First-principles data

gamma-TiCu (P4/nmm), (001) surface, 5.8 Å film by PBEsol => N(E) within ~0.2 eV of E_F 2.245 states/eV per atom
WMnSi2 (Amm2) by PBE => N(E) within ~0.2 eV of E_F 0.646 states/eV per atom, mean Fermi velocity ⟨v_F⟩ 2.576 10⁵ m/s
(001) MoW2 surface (I4/mmm), 9.4 Å thick film by PBEsol => N(E) within ~0.2 eV of E_F 1.028 states/eV per atom
YNiAl (P-62m), (10-10) surface, 18.1 Å film by r2SCAN => N(E) within ~0.2 eV of E_F 0.767 states/eV per atom